First-principles data

Formula	Space group	Theory	Result
monoclinic Cu₄NiPt₄IrTe₁₁I₄	No. 12	r2SCAN+rVV10	density 8.70 g/cm3; formation energy with respect to competing phases 100 meV atom⁻¹; cohesive energy per atom 3.71 eV/atom; density of states at the Fermi energy 0.19 per eV per atom
trigonal Zn₂ScTe₄	No. 164	r2SCAN+rVV10	magnetic moment 0.0 μB per atom